DFT results

Sc6Zn2AlIn3 (I4mm) | PET-MAD-S 1.6 (machine-learned potential) | transverse sound velocity v_t of the polycrystalline aggregate: 2.427 km/s | Θ_D (elastic): 294.6 K